Simulation summary

reaction Sc(MeCp)3(g) + 1/2 Si2H6(g) → ScSi(s) + 3 cyclo[C(CH2)CHCHCHCH](g) + 3 H2(g) by optB88-vdW//rev-vdW-DF2 (remark: this method missed its lab check, putting depositions too far uphill) -> electronic energy change of the reaction, ΔE 5.42 eV, ΔG_rxn (200 °C, each gas at 1 bar) 1.98 eV, ΔG_rxn (300 °C, each gas at 1 bar) 1.38 eV, ΔG_rxn (400 °C, each gas at 1 bar) 0.78 eV
freestanding Hf₀.₅Zr₀.₅O₂ membrane with (010) faces and 6 cation layers, derived from the polar oIII polymorph (Pca2_1), polar axis c, Hf and Zr in alternate planes, 2×1 cell, bare, doped with 2 Gd for Hf and 1 O vacancy per 53 Å² cell, dopants in the second cation layer by one-shot HSE06 on r2SCAN+rVV10 orbitals and geometries (remark: not checked against measurements; includes a move of the O vacancy to the surface) -> E_sol vs. Gd₂O₃ (bixbyite, consumed) and HfO₂ (monoclinic, released) -0.115 eV per Gd
MoO₂Br adsorbed on the Si-terminated Mo₃Si(110) surface pre-covered by 11.8 O nm⁻², A = 1.35 nm² by optB88-vdW//rev-vdW-DF2 (remark: the same calculation in rev-vdW-DF2 missed its lab check on clean surfaces; the surface itself rearranges; the layer rearranges into a higher form than its reference, and a lower one may exist; the layer has a lower arrangement that the search missed; the clean surface was searched harder than the layer) -> ΔE_ads relative to the clean surface (positive = weaker adsorption) 0.48 eV
wurtzite AlN (space group P63mc), As on N's site, net spin 1 μB at charge +3 and 2 μB at charge +2 by HISS + one-dimensional multiphonon theory with HSE06 coupling (remark: the spin is unsure; a lower electronic state was found; one vibration describes it poorly; the repulsion is overstated; such values missed their lab check badly, and real capture can be far faster) -> σ_p(T = 300 K) for direct multiphonon capture of a hole at a defect of charge +2 3e-23 cm²
A-La₂O₃, Hf–vacancy complex (Hf_La–V_O), ground-state structure at each charge state q by r²SCAN (remark: not checked against measurements) -> lowest eigenvalue of the elastic dipole tensor in charge state +3, with the Fermi level at the VBM (positive for lattice expansion) -10.5 eV, median eigenvalue of P_ij for q = +3 and E_F = E_v (positive = lattice expansion) -10.2 eV, maximum eigenvalue of the elastic dipole tensor P_ij for q = +3 and E_F = E_VBM (positive = expansive) 2.4 eV
CHCHCHCHCHC(a) → CHCCHCHCHC(a) + H(a) on the Pt(111) facet by harmonic transition-state theory on RPBE//rev-vdW-DF2 -> log10 of the forward rate coefficient in s⁻¹ at 200 °C 8.9, log10 of the forward rate coefficient in s⁻¹ at 300 °C 9.8, log10 of the forward rate coefficient in s⁻¹ at 400 °C 10.5, log10 of the reverse rate constant in s⁻¹ at 300 °C, per site at unit coverages 3.9
pristine (-111) facet of m-ZrO₂, O atom (bonded to C, and to Zr of the surface; O-C 1.29 Å, O-surface Zr 2.16 Å) of intact adsorbed CoCp(CO)2, 0.75 nm⁻² coverage by HSE06 ΔSCF on r2SCAN+rVV10 geometries (remark: not checked against measurements; less sure, as electrons probably drifted into a level that the hole pulls down) -> core-level O 1s binding-energy shift (relative to O bonded to C in gaseous CoCp(CO)2) -3.07 eV
a-InGaZnO (In:Ga:Zn = 1:3:6), O atom (neighbours Ga at 1.81 Å (which has 4 O), Zn at 1.90 Å (4 O), Zn at 1.97 Å (4 O); 2.46 Å from the defect) at an O vacancy (charge 0; the missing O was bonded to 2 Ga and 2 Zn; nearest metals Ga at 1.5 Å, Zn at 1.6 Å, Zn at 2.3 Å, Ga at 2.7 Å and Ga at 3.5 Å), 1 eV broadening applied, energy calibrant: measured ZnO peak by r2SCAN with half a core hole (remark: such values missed their lab check; a learned potential made the glass) -> leading-edge position of the O K-edge XAS at σ_abs = 0.25 Mb 531.75 eV, E_centroid (O K-edge XAS, 528–548 eV) 538.85 eV, photon energy of the 1st of 3 absorption maxima at the oxygen K edge 532.8 eV, position of the 2nd of 3 oxygen K-edge absorption peaks 536.8 eV, O K-edge absorption peak energy (3rd of 3 peaks) 542.8 eV
adsorbate-free Ir(111) surface, ordered monolayer of the amine C6H7N (R-NH2 → RNH2*, R = phenyl), 5.24 × 10¹⁴ molecules/cm², 2 per cell by rev-vdW-DF2 (remark: this kind of calculation missed its lab check; such changes were mostly too negative; not every molecule is bonded to the surface) -> change in work function after coating (Δφ) -2.20 eV
interstitial O in amorphous In-Ga-Zn oxide (In:Ga:Zn = 4:2:3), at a site where it rests at charge 0 as a peroxide ion, with O bonded to In at 2.14 Å, In at 2.25 Å, In at 2.34 Å, and O bonded to In at 2.15 Å by HSE06 (remark: a learned potential made the glass; not checked against measurements, and a related check on crystals missed; a single hole may be bound too weakly; one site in one model; includes a lasting rearrangement of the glass) -> double acceptor level (-/2-) below E_c 1.03 eV, double acceptor level (-/2-) above E_v 1.17 eV
aqueous complexation of [Co(C₂O₄)(H₂O)₄]⁺ by C₂O₄²⁻ yielding [Co(C₂O₄)₂(H₂O)₂]⁻ + 2 H₂O, ligand, in any protonation state: oxalate by ωB97M-V/SMD//B3LYP-D4 with no outer waters (remark: this method missed its lab check; the method's mean absolute error on like measurements is 9.3 log units) -> log₁₀ K_bind (25 °C) 23.1, Δ_rG° at 25 °C -131.6 kJ mol⁻¹
interfacial Mo at coincident Rh(111)/TiN(001), Γ = 1/1.00 atoms/nm², 16:11 interface supercell, twisted by 4.3°, TiN lattice strained 2.4% and -0.8% by PBEsol (remark: not checked against measurements; an idealized interface, with no sites tried inside the TiN) -> E_seg,min (from a bulk Rh substitutional site, negative if bound) -0.15 eV
hydroxylated m-HfO₂(001) surface at a bridging OH coverage of 7.6 nm⁻², band of the bend of OH bonded to two Hf (the 3rd highest in wavenumber of 5 such; one mode per cell) at the reacting site after the step O-H* + (O)2HfCl2* → (O)3HfCl* + HCl (earlier: HfCl4 binds at O-H and loses Cl as HCl, then the grafted group loses Cl as HCl to another O-H; one surface proton had also moved), simulation cell of 1.1 nm² by rev-vdW-DF2 (remark: such values missed their lab check in r2SCAN+rVV10; the product may have lower forms) -> harm. freq. 943 1/cm
O(2×1)/W(110) with threefold-hollow adsorption at θ_O = 0.5, surface O atom (bonded to 3 W, and to Mo of the adsorbate; 0.1 Å above the adsorbate-free surface's top heavy atom) beside the adsorbed product of the step MoO2Cl2 → MoO2Cl* + Cl*, 0.88 nm⁻² coverage by RPBE ΔSCF on r2SCAN+rVV10 geometries (remark: its lab check passed, but had no case like this; the product may have lower forms) -> E_B(O 1s) (E_F = 0, calibrated to one experimental line) 531.05 eV
diamond-cubic Ge, N–O complex (N_Ge–Oᵢ), at the measured lattice, charge 0, C1 symmetry, atom: the defect's N, with 3 Ge as neighbours by r²SCAN (remark: the cell may be too small) -> on-site IFC along the stiffest principal axis (rest of the lattice fixed) 19.5 eV/Å², on-site force constant along the intermediate principal axis (all other atoms fixed) 13.6 eV/Å², on-site force constant along the softest direction (all other atoms fixed) 2.64 eV/Å²
siloxane-terminated α-quartz SiO₂(0001), bare, etch step (*O)2SiF2 + HF(g) + HF(g) → (*O)SiF3 + *OH + HF(g) (HF breaking the Si-O back bond, with a second HF as the proton's relay; once the site has reacted with 2 HF), in-plane cell area of 1.44 nm² by transition-state theory on r2SCAN+rVV10 (remark: this method missed its lab check on barriers) -> log10 of the rate constant in s⁻¹ for reaction from the adsorbed state at 25 °C 0.0, log10 of the rate constant in s⁻¹ for reaction from the adsorbed state at 250 °C 4.8, log10 of the rate constant in s⁻¹ for reaction from the adsorbed state at 600 °C 7.3
a-Al₂O₃ on monolayer MoS₂, S atom (bonded to 3 Mo at 2.38 to 2.39 Å; 3.1 Å from the defect's centre; 1.6 Å into the monolayer MoS2 from the interface) at S on O's site (charge 0; 1.0 Å into the amorphous Al2O3 from the interface) in a stack by r2SCAN ΔSCF on HSE06+D3(BJ) geometries (remark: atoms' shifts narrowly missed their lab check; one small model of the interface) -> S 2p core-level binding energy shift, referenced to the mean line inside monolayer MoS₂ without the defect -0.05 eV
interstitial Cu near the interface of amorphous Al2O3 on amorphous InGaZn4O7, 1.8 Å into the amorphous Al2O3 from interface 1, bonded to 4 O at charge +3, bonded to 4 O at charge +1 by HSE06 (remark: one site in one model; this method missed its lab check) -> isotropic 63Cu hyperfine parameter at the most spin-polarized atom in charge state +2 -422.8 MHz
InAl3P4 (space group P-43m), Pt on In's site, an ordered alloy by HSE06 (remark: a charge may not be stable) -> highest stable charge state 2 e
a-HfO₂/a-InGa₃Zn₂O₈ stack, In atom (bonded to 5 O at 2.07 to 2.33 Å; 2.9 Å from the defect's centre; 2.2 Å into the amorphous InGa3Zn2O8 from the interface) at a Ga vacancy with added 2 H (charge -1; 2.9 Å into the amorphous InGa3Zn2O8 from the interface) in a stack by HSE06 ΔSCF (remark: atoms' shifts narrowly missed their lab check; one small model of the interface; includes a wider rearrangement of the stack) -> In 3d BE shift (reference: mean peak position inside the amorphous InGa₃Zn₂O₈, defect absent) -0.04 eV
Mo/Pd(111) (single adatom, B step, triangular microfacet) by RPBE (remark: the same calculation in r2SCAN+rVV10 missed its lab check on metal adatoms; the adatom is metastable, as it's lower once it enters or rearranges the surface; functionals disagree on its spin; the slab's magnetism may be an artefact) -> E_ad at the lower side of the step edge (isolated-atom reference, negative = stable) -4.450 eV
substitutional Mg at the Al site of the Σ5 (310)[001] symmetric tilt grain boundary in CsCl-type IrAl, one impurity atom per 0.85 nm² by r²SCAN (remark: not checked against measurements) -> solute binding energy at the most stable site relative to a substitutional site in bulk IrAl, negative if bound 0.04 eV
ordered Ga₀.₂₅Al₀.₇₅P (space group P-43m), W at an interstitial site (Wᵢ), ordered alloy by DD-RSH-CAM (remark: a lower state may be missing; a further charge may be stable; this method missed its lab check) -> lowest stable charge state q 0.00 e
amorphous Nb2O5, reaction Nb-O + HBr → Nb-Br + H-O of one molecule with one Nb-O bond, at one 1.94 Å bond picked as typical, with the attacked Nb bonded to 7 O, and the leaving O to 2 Nb at an angle of 166° to the bond by r2SCAN+rVV10 (remark: a learned potential made the glass; other bonds change too; the attacked bond doesn't fully break) -> reaction-energy zero-point correction ΔZPE (free gas and pristine glass as reference) 0.16 eV